r²SCAN on r²SCAN+rVV10 geometries run on clean (110) surface of molybdenum, surface Mo atom (bonded to 10 Mo, and to 2 C and Mo of the adsorbate; 0.1 Å above the adsorbate-free surface's top heavy atom) beside the adsorbed product of the step Mo(CO)6 → Mo(CO)5* + CO*, surface coverage 0.89 nm⁻² (remark: the product may have lower forms) finished: Bader charge of Mo (ground state) = 0.51 e, Bader charge of Mo (with the core hole, counting its charge) = 0.02 e